compound  system  functional  DOS within ~0.4 eV of E_F [states/eV per atom]
hexagonal ZrO  platinum replacing zirconium (PtZr) (3-fold site), doped with 5.56% platinum  GGA-PBEsol  0.207